Within rVV10, Y2OS2 (Cmc2_1) is found to have a Debye temperature derived from elastic moduli of 387.8 K.